Task: estimate the rev-vdW-DF2 result for a supported Co_2 cluster on a single layer of WS2 (lowest form found, unreacted with the surface) (remark: the same calculation in r2SCAN+rVV10 missed its lab check; rests on an intact structure that is metastable against reacting with the surface).
Answer: energy gain per atom on clustering of isolated adatoms (positive if clustering is favorable) 0.27 eV, energy required to detach a single atom from the cluster onto the bare surface as an isolated adatom 0.55 eV, energy per atom relative to the bulk metal 2.39 eV and per-atom atomisation energy of the adsorbed cluster into gas-phase atoms, leaving the clean slab 2.78 eV

Q: What does r²SCAN + T-matrix and Boltzmann transport give for Mg at the Zn position in ZnO (neutral, 1e20 defects/cm³) (remark: this method missed its lab check; the longest shear waves are probably too slow)?
A: The ⟨τph-def⁻¹⟩ at 0.5 THz (mass difference only) is 0.0048 ns⁻¹ and the ⟨τph-def⁻¹⟩ at 1 THz (mass difference only) is 0.068 ns⁻¹.

Q: What does ωB97M-V//ωB97X-D3(BJ) give for gaseous AlF(NH2) (name: amidofluoroaluminium)?
A: The Al 3s weight in the excess-electron MO of the relaxed anion is 54 %, the Al 3p weight in the excess-electron MO of the relaxed anion is 23 %, the F 2p weight in the excess-electron MO of the relaxed anion is 4 %, the proportion of the additional electron's orbital in the relaxed negative ion not described by the free atoms' occupied shells is 9 % and the r_rms (added-electron orbital, anion at its optimized geometry) is 2.0 angstrom.

Q: What does r²SCAN+rVV10 give for the band of the O-H stretch of hydrogen-bonded OH bonded to two Hf (one mode per cell) at the reacting site after the step O-H* + SiMe2(NMe2)2 → O-SiMe2(NMe2)* + HNMe2 on hydroxylated monoclinic HfO2(-111), with 2.3 terminal OH and 2.3 bridging OH per nm² (1.3 nm² cell) (remark: such values missed their lab check in r2SCAN+rVV10; the product may have lower forms)?
A: The harmonic frequency is 3552 cm-1 and the harmonic band position after H → D exchange is 2586 cm-1.

Q: What does r2SCAN give for the complex formed by N at the O position and Al at the Ga position in monoclinic InGaZnO4 in P2/m, monoclinic (Ga and Zn ordered in rows, charge +2, C1 but nearly Cs symmetry, atom: the defect's Al, with 4 O and 1 N as neighbours) (remark: the defect has a further local mode, which wasn't calculated)?
A: The highest single-atom vibrational wavenumber with all other atoms frozen is 561 cm-1, the single-atom vibrational frequency along the axis of intermediate stiffness with all other atoms frozen is 528 cm-1 and the lowest vibrational wavenumber from the single-atom partial Hessian (all other atoms frozen) is 428 cm-1.

Task: estimate the r²SCAN+rVV10//rev-vdW-DF2 result for N2H4* decomposition to 2 NH2* on the (110) surface of molybdenum already carrying 1.7 cyclopentadienyl (Cp) groups per square nanometer (1.75 nm² cell) (remark: the same calculation in rev-vdW-DF2 missed its lab check on clean surfaces' barriers; any barrier to entering the layer is left out).
Answer: transition-state energy relative to the gas-phase reactant -1.21 eV

Q: What does PBE0-D3(BJ)/SMD//B3LYP-D4 with 12 explicit outer waters give for [Ge(OH)6]²⁻ + C2H4O2 ⇌ [Ge(C2H3O2)(OH)5]²⁻ + H2O in water (ligand, in any protonation state: acetate) (remark: not checked against measurements, and ωB97M-V/SMD's mean absolute error on binding constants is 1.8 log units)?
A: The log10(Keq) at T = 25 °C is 4.8.

Q: What does HSE06 on r²SCAN geometries give for an In atom (bonded to 5 O and 1 H; to 6 O without the defect; 2.02 Å from the defect) at an O vacancy holding two H (charge 0; as two H on metals; the missing O was bonded to 3 In and 1 Zn; nearest metals Zn at 1.9 Å, In at 2.1 Å, In at 2.2 Å, In at 2.7 Å and Zn at 3.2 Å) in amorphous In-Zn-O with In:Zn = 1:1 (remark: such values missed their lab check, which had only other elements; a learned potential made the glass)?
A: The C_Q(¹¹⁵In) is -148 MHz.

Q: What does r²SCAN with HSE06 band edges give for Ti on Al's site in InAl7N8 in Cm (an ordered alloy, on the 4b site with 4 N neighbours at a mean 1.90 Å) (remark: less sure for a partly filled d or f shell; the host's gap may be too narrow; this method missed its lab check)?
A: The (+1/0) CTL above the VBM is 3.60 eV and the (+1/0) CTL below the CBM is 0.93 eV.

Q: What does PBEsol ΔSCF on r²SCAN+rVV10 geometries give for an O atom (in C9H17HfN2O3; bonded to O and C; accepting an H bond from O) of the adsorbed product of the step O-Hf(C5H5)(NMe2)2* + O3 → O-Hf(NMe2)2(C5H5O3)* (earlier: HfCp(NMe2)3 binds at O-H and loses NMe2 as HNMe2) on (101)-oriented α-cristobalite SiO2 with a single-silanol surface concentration of 4.9 × 10¹⁴ cm⁻² (coverage 0.61 per nm²) (remark: its lab check passed, but had no case like this; the product may have lower forms; less sure, as electrons probably drifted into a level that the hole pulls down)?
A: The O 1s XPS peak position on a binding-energy scale zeroed at the adsorbate-free surface's vacuum level and calibrated with one measured line is 539.21 eV and the ΔEB(O 1s) relative to the substrate line is 1.26 eV.

Q: What does RPBE give for adsorbed HCHO on clean NiAl(110) (coverage 1.08 per nm², intact)?
A: The shortest bond from adsorbate C to surface Ni is 1.97 angstrom.

Task: estimate the r²SCAN+rVV10 on rev-vdW-DF2 geometries result for an ordered monolayer of the phosphonic acid C12H11O3P (R-PO(OH)2 → RPO3H* + ½ H2, R = biphenyl-4-yl) on adsorbate-free TiN(100) (3.2 molecules per nm², 2 per cell) (remark: this kind of calculation missed its lab check; such changes were mostly too negative).
Answer: work-function modification Δϕ due to the coating -0.24 eV

Q: What does HSE06-D3(BJ)//r²SCAN+rVV10 give for the etch reaction MgF2(s) + CO(g) → MgF2(CO)(g) of periodic bulk crystal of MgF2 in P42/mnm (remark: only r2SCAN+rVV10 has a lab check's verdict)?
A: The overall energy of reaction per atom etched is 3.78 eV.

Task: estimate the HSE06 on r²SCAN geometries (VASP) result for Te substituting for Si at an intrinsic stacking fault (ISF) on (111) in cubic SiC in F-43m, cubic (charge 0) (remark: not checked against measurements; the charge may not stay on the guest; a lower structure may be missing).
Answer: ΔE_seg (site adjacent to the fault plane, nearest position, negative = segregation favored) 0.844 eV and segregation energy at the lowest-energy site near the fault (negative = bound) 0.302 eV

Q: What does r2SCAN give for interstitial F in Ta2N in P-31m (most stable site, F next to 4 Ta and 3 N, F taken from HF with release of H2) (remark: not checked against measurements)?
A: The solution energy E_sol excluding zero-point energy is 2.38 eV and the solution energy E_sol including zero-point energy is 2.36 eV.

Task: estimate the dielectric-dependent range-separated hybrid r²SCAN result for intralayer Ni interstitial in free-standing monolayer 2H-MoTe2 (remark: such values missed their lab check).
Answer: (+1/0) CTL above the VBM 0.21 eV, (+1/0) CTL below the CBM 1.69 eV, absolute (+1/0) transition level (vacuum level = 0) -5.19 eV, (0/-1) CTL above the VBM 1.62 eV, (0/-1) CTL below the CBM 0.28 eV and absolute (0/-1) transition level (vacuum level = 0) -3.78 eV

Task: estimate the r²SCAN-D4//ωB97X-D3(BJ) result for the gas-phase dissociation ZnMe(tBu) → ZnMe + tBu (remark: not checked against measurements).
Answer: 0 K bond dissociation energy 2.29 eV

Q: What does LDA give for tetragonal (P42/nmc) Hf0.5Zr0.5O2 with Ga on 12.5% of the cation sites and compensating vacancies on 3.12% of the O sites (clamped to the polar phase's (001) plane at -2% biaxial strain, in its own lowest orientation, one quasi-random Hf14Zr14Ga4O62 cell) (remark: the same calculation in r2SCAN+rVV10 missed its lab check; the tetragonal cell is distorted, and is tetragonal only on average)?
A: The tr(ε^S)/3 (static, relative) is 26.4, the strain-clamped static relative permittivity normal to the film, fourfold axis perpendicular to the film normal is 29.0, the smallest principal component of the clamped static dielectric tensor is 23.5, the second-largest principal static permittivity at constant strain is 25.7 and the greatest principal value of the static relative permittivity tensor at zero strain change is 30.0.

Q: What does transition-state theory on r²SCAN+rVV10 with PBEsol's prefactor give for a single Mo adatom on Ta(110) with Ni in a quarter of its top layer (remark: not checked against measurements; the slab's magnetism may be an artefact; the added element's arrangement is assumed; the prefactor is assumed, and may be tenfold off)?
A: The surface exchange rate per path for the adatom at 25 °C is 3.1e+08 s⁻¹, the surface exchange rate per path for the adatom at 100 °C is 2.1e+09 s⁻¹, the surface exchange rate per path for the adatom at 250 °C is 1.9e+10 s⁻¹ and the surface exchange rate per path for the adatom at 400 °C is 6.3e+10 s⁻¹.

Task: estimate the HSE06 (relaxed in HSE06) result for interstitial N2 in a-InGaZnO with In:Ga:Zn = 2:2:1 (at a site beside a void where it rests at charge 0 as an N2 molecule, with N bonded to no metal, and N bonded to no metal, Fermi level at the conduction band minimum, against N2 gas) (remark: a learned potential made the glass; not checked against measurements; without dispersion; one site in one model).
Answer: E^f (q = 0) 1.48 eV

Q: What does r2SCAN give for polar orthorhombic Hf0.5Zr0.5O2 (space group 29) with a cation-site Ce fraction of 12.5% ((001) film at 0% biaxial strain, one quasi-random Hf14Zr14Ce4O64 cell, single domain, axis 1 the long one and 3 along the polarization as counted from fluorite) (remark: not checked against measurements)?
A: The d33,f along the film normal is -3.85 pm/V.

Task: estimate the harmonic transition-state theory on optB88-vdW//rev-vdW-DF2 result for the reaction Rh(CH3CH(CH2)CH3)* → Rh* + CH3CH(CH2)CH3* on Al/Rh-terminated RhAl(110) (remark: the same calculation in rev-vdW-DF2 missed its lab check on barriers).
Answer: lg(k_fwd/s⁻¹) at 200 °C 4.0, lg(k_fwd/s⁻¹) at 300 °C 5.5, lg(k_fwd/s⁻¹) at 400 °C 6.5 and lg(k_rev/s⁻¹) at 300 °C, site-normalised, unit coverages 9.3

Q: What does ωB97M-V/SMD//B3LYP-D4 give for TS3 of the aqueous Si(NH2)(OH)2-N(SiH3)2 + OH⁻ reaction (Si–N cleavage, cluster model of SiN_x) (3 further explicit waters, etchant at 1 mol/L, associative path; at this point: H transfer)?
A: The Wiberg bond order between the central Si and the leaving N is 0.61, the IAO atomic charge at the Si centre is 1.79 e and the IAO charge q(N) of the leaving atom is -1.35 e.

Task: estimate the HSE06 on r²SCAN+rVV10 geometries result for Al0.83Sc0.17N:Gd (8.33 cat%), layered hexagonal structure with the layers fixed flat (stress-free, one quasi-random Al36Sc8Gd4N48 cell) (remark: this method missed its lab check; 4f levels left out).
Answer: calculated E_gap (counting any defect levels) 2.81 eV

Task: estimate the ωB97X-D3(BJ) result for the transition state of the gas-phase reaction HCl + cyclo[CH2SiH2CH2SiH2] → CH3SiH2CH2SiH2Cl (singlet path; second reactant: a molecular model of a carbosilane ring of two Si; surface modeled: a low-k organosilicate).
Answer: H-Cl distance (breaking bond) 1.80 angstrom, H–Cl Mayer BO (bond being broken) 0.30, Si-C distance (breaking bond) 2.12 angstrom, Si–C Mayer BO (bond being broken) 0.56, d(H–C) of the forming bond 1.23 angstrom and H–C Mayer bond order (forming bond) 0.54

Q: What does rev-vdW-DF2//r²SCAN+rVV10 give for the reaction O-H* + Ru(PhEt)(Et-chd) → O-Ru(PhEt)(Et-chd·H)* (Ru(PhEt)(Et-chd) = (1-ethyl-1,4-cyclohexadiene)(ethylbenzene)ruthenium) on amorphous WO3 surface bearing 4.1 OH groups per square nanometer, a model of the native oxide on W metal (1.46 nm² cell) (remark: r2SCAN+rVV10 missed its lab check on barriers; a higher saddle may lie on the way; a lower path may exist; one patch of a glass that a learned potential made)?
A: The ETS − E(separated reactants) is 0.30 eV.

Q: What does LDA give for (In + F)-doped rutile TiO2 (8-f.u. cell, 1 Ti replaced with In, 1 O replaced with F) (lowest arrangement found, stress-free, space group Cm, the ideal rutile cell's axes a ≤ b) (remark: not checked against measurements; undoped rutile TiO2 comes out much too soft; includes local shifts around the defects)?
A: The average Ti polar off-centering along a is 0.009 angstrom, the avg. Ti polar shift ∥ b is 0.009 angstrom, the mean polar off-centring of titanium along the c axis is 0.009 angstrom and the ionic polarization calculated from formal charges is 3.0 μC/cm2.

Task: estimate the r²SCAN+rVV10 result for the reaction In (adatom) + Al (top layer) → In (top layer) + Al (adatom) (an adatom's exchange into the top layer) on clean (11-20) surface of AlN (1.07 nm² cell).
Answer: zero-point correction to the activation barrier (from an intermediate) -0.07 eV and zero-point energy correction to the reaction energy -0.03 eV

Q: What does r2SCAN give for Mg at the Hf position in monoclinic HfZrO4 in Pc, monoclinic (an ordered alloy, in its lowest form at each charge) (remark: the supercell may bias an open shell's anisotropy; not checked against measurements)?
A: The gradient of formation energy against tensile biaxial strain, (001) plane, charge -1, p-type limit (EF at VBM) is 31 meV/% and the dE_f/dε (uniaxial stress ∥ [100], tensile ε > 0, q = -1, EF = E_VBM) is 46 meV/%.

Q: What does ωB97M-V/SMD//B3LYP-D4 give for the aqueous Ge(GeH3)2(OH)-SiH3 + F⁻ reaction (Ge–Si cleavage, SiGe cluster model) (3 further explicit waters, etchant at 1 mol/L, direct path with no adduct) (remark: this method missed its lab check; ωB97M-V's barriers for Ge and SiGe are far above those from measured etch rates)?
A: The gas-phase electronic energy term in the Gibbs free energy barrier ΔG‡ at 25 °C is 25.2 kJ mol⁻¹, the contribution of implicit solvation to the free energy of activation at 25 °C is 62.5 kJ mol⁻¹, the zero-point correction to the Gibbs free energy barrier at 25 °C is -5.7 kJ mol⁻¹, the thermal enthalpy component of the free energy barrier at 25 °C is -2.1 kJ mol⁻¹ and the entropy correction (-TΔS) to the Gibbs activation energy at 25 °C is 60.9 kJ mol⁻¹.

Task: estimate the transition-state theory on r²SCAN+rVV10 result for the reaction Si-N + NH3 → Si-NH2 + H-N of one molecule with one Si-N bond in amorphous SiN:H containing 20 at.% hydrogen (modeled as Si44N62H26) (at one 1.79 Å bond picked for a low transition state and for a low product, with the attacked Si bonded to 1 H and 3 N, and the leaving N to 1 H and 2 Si at angles of 109° and 136° to the bond) (remark: not checked against measurements; the glass is a bond-switching model; includes a lasting rearrangement of the glass; no tunnelling or back reaction).
Answer: log₁₀ of the pseudo-first-order rate constant per bond in s⁻¹, in equilibrium with gas at 1 bar and 400 °C 3.9 and log₁₀ of the pseudo-first-order rate constant per bond in s⁻¹, in equilibrium with gas at 1 bar and 900 °C 4.5

Task: estimate the RPBE on rescaled rev-vdW-DF2 geometries result for diffusion of subsurface C toward the Rh(111) surface (1.8 C atoms/nm², from its most stable site up to 2.15 Å deep to that on the surface).
Answer: Ea (overall, without ZPE) 0.71 eV